Simulation summary

Compound, Case, Method, Ir-C bond length in the transition state (breaking bond) [Å], Magnitude of the imaginary frequency at the transition state in the rigid-slab approximation [1/cm], q_Bader(ads) at the TS [e], ΔZPE‡ (forward) [eV]
dissociation of adsorbed Ir(CH2CHCH2)3 to adsorbed Ir(CH2CHCH2)2 and CH2CHCH2 on the Ir(211) surface with NH preadsorbed at a coverage of 7.7 nm⁻², lateral cell area: 1.82 nm², rev-vdW-DF2, 2.58, 143, -0.40, -0.03